Simulation summary

Rb$_{2}$K$_{4}$Tl$_{2}$SeCl$_{7}$ (P1), pair in the far arrangement by HSE06 → minimum distance between the two selenium atoms 4.947 Å